Computed values

Q: What does GW (G₀W₀@HSE06) give for tetragonal RbAlSe2 (I4/mcm)?
A: The computed direct gap E_g,dir is 4.715 eV.

Experimentally, unstrained BeSe (zincblende, F-43m) has a smallest direct gap of 5.5 eV (direct gap at zone centre).
Task: estimate the DFT-LDA result for tetragonal beryllium selenide (P4/nmm) ([100] axis strained uniaxially by -0.5%).
Answer: computed direct gap E_g,dir 2.367 eV

Q: What does HSE06+D3(BJ) give for monoclinic Zr3S4Se2 (C2/m)?
A: The computed direct gap E_g,dir is 1.308 eV.

Task: estimate the r2SCAN meta-GGA result for trigonal PbZn3Se3Te (P3m1) (at the lattice parameters of CdZn3Se3Te).
Answer: computed direct gap E_g,dir 1.115 eV